Simulation summary

Mg4Sc5Al (space group P4/mmm) | hybrid DFT (HSE06) | DOS within ~0.2 eV of EF: 0.685 states/eV per atom
Sr3Ni3Ga4 (space group #160), (11-20) surface plane, 15.4 Å thick layer | DFT (PBEsol) | DOS within ~0.2 eV of EF: 0.629 states/eV per atom
Ba3Al4 (space group #71) | HISS | DOS within ~0.2 eV of EF: 0.743 states/eV per atom
L12 TaIr3 (space group #221) | MS-PBEl | DOS within ~0.2 eV of EF: 0.353 states/eV per atom | ⟨vF⟩: 6.093 10⁵ m/s
YScSb2 (space group #164), (10-10) surface plane, 14.5 Å thick layer | DFT (r2SCAN) | DOS within ~0.2 eV of EF: 0.120 states/eV per atom
KMnTe2 (space group #119), (100) surface plane, 6.4 Å thick layer | hybrid DFT (HSE06) | DOS within ~0.2 eV of EF: 0.191 states/eV per atom | maximum atom-resolved spin moment: 4.503 μB
SrPtZn (space group P-62m), (10-10) surface, 6.3 Å film | DFT (r2SCAN) | DOS within ~0.2 eV of EF: 0.314 states/eV per atom
Y3PtZn3Si2 (space group #189) | DFT-LDA | DOS within ~0.2 eV of EF: 0.430 states/eV per atom
YbPb (space group P4/mmm), (101) surface, 8.3 Å film | hybrid DFT (HSE06) (remark: doubtful) | DOS within ~0.2 eV of EF: 0.320 states/eV per atom
CaY2As2 (space group P4/mbm), (100) surface, 11.6 Å film | v2-sregTM | DOS within ~0.2 eV of EF: 0.439 states/eV per atom
AuCu2Zn (space group Pmm2), (110) surface, 6.5 Å film | DFT (PBEsol) (remark: doubtful) | DOS within ~0.2 eV of EF: 0.375 states/eV per atom
Sr2InSn (space group P21/m), (100) surface, 6.2 Å film | DFT (PBEsol) | DOS within ~0.2 eV of EF: 0.572 states/eV per atom
L12 TaRh3, (111) surface plane, 8.9 Å thick layer | vdW-DF3-opt1 | DOS within ~0.2 eV of EF: 1.035 states/eV per atom
Ta3Ge2 (space group #127), (100) surface plane, 13.6 Å thick layer | DFT (r2SCAN) | DOS within ~0.2 eV of EF: 0.438 states/eV per atom
YNi2CuGa4 (space group #166), (11-20) surface plane, 4.1 Å thick layer | DFT (PBEsol) | DOS within ~0.2 eV of EF: 0.646 states/eV per atom
Sc4PdZnGa2, (11-20) thin film, ~9 Å thick ({110} of the parent cubic lattice), outermost Ga replaced by Sn | DFT (r2SCAN) | DOS within ~0.2 eV of EF: 0.675 states/eV per atom
Sc2InN (space group #63), (001) surface plane, 6.7 Å thick layer | HSE12 | DOS within ~0.2 eV of EF: 0.300 states/eV per atom
Sc2Pt2Ga, (100) thin film, thickness t ≈ 8 Å (ordered-cell indices), Sn substitution at the outermost Ga sites | DFT (r2SCAN) | DOS within ~0.2 eV of EF: 0.534 states/eV per atom
CrAl4, (101) thin film, ~12 Å slab cut parallel to {215} of the tetragonal parent structure, with Ga occupying the outermost Al sites | DFT (PBEsol) | DOS within ~0.2 eV of EF: 0.562 states/eV per atom | maximum atom-resolved spin moment: 2.141 μB
Sr2RhZn (space group #160) | BLYP | DOS within ~0.2 eV of EF: 0.684 states/eV per atom | ⟨vF⟩: 4.554 10⁵ m/s
ZrCo2Ni4 (space group #139), (101) surface plane, 11.0 Å thick layer | BEEF-vdW | DOS within ~0.2 eV of EF: 1.200 states/eV per atom | spin polarisation in the vicinity of the Fermi level: -50.98 % | maximum atom-resolved spin moment: 1.678 μB
TiTa (space group #129), (001) surface plane, 19.3 Å thick layer | DFT (r2SCAN) | DOS within ~0.2 eV of EF: 1.587 states/eV per atom
LaZnAl (space group #12), (110) surface plane, 7.9 Å thick layer | hybrid DFT (HSE06) | DOS within ~0.2 eV of EF: 0.585 states/eV per atom
CaY2Ag6 (space group #191), (10-10) surface plane, 7.0 Å thick layer | hybrid DFT (HSE06) | DOS within ~0.2 eV of EF: 0.384 states/eV per atom
WRu3 (space group #139), (100) surface plane, 3.8 Å thick layer | HSE12 | DOS within ~0.2 eV of EF: 0.582 states/eV per atom
YAgAl (space group #187), (11-20) surface plane, 11.4 Å thick layer | DFT (PBEsol) (remark: doubtful: the cells may differ in a second way, such as a distortion that only some of them made, so their differences needn't come from the stated change) | DOS within ~0.2 eV of EF: 0.760 states/eV per atom
Mn3Fe3Ni4 (space group #123), (110) surface plane, 5.2 Å thick layer | HISS | DOS within ~0.2 eV of EF: 0.164 states/eV per atom | spin polarisation in the vicinity of the Fermi level: 57.24 % | maximum atom-resolved spin moment: 4.288 μB
WSi (space group P4/nmm), (100) surface, 11.0 Å film | DFT (r2SCAN) | DOS within ~0.2 eV of EF: 0.478 states/eV per atom
HfPdAu2 (space group #59), (001) surface plane, 10.0 Å thick layer | MS0 | DOS within ~0.2 eV of EF: 0.556 states/eV per atom
Ir3B2 (space group #43), (010) surface plane, 6.0 Å thick layer | r²SCAN+SOC | DOS within ~0.2 eV of EF: 0.743 states/eV per atom
Pt2Ag (space group #164), (0001) surface plane, 14.0 Å thick layer | DFT (r2SCAN) | DOS within ~0.2 eV of EF: 0.823 states/eV per atom
WPt2, (010) thin film, approximately 8 Å thick, with Au on the outermost Pt sites | DFT (PBEsol) | DOS within ~0.2 eV of EF: 0.908 states/eV per atom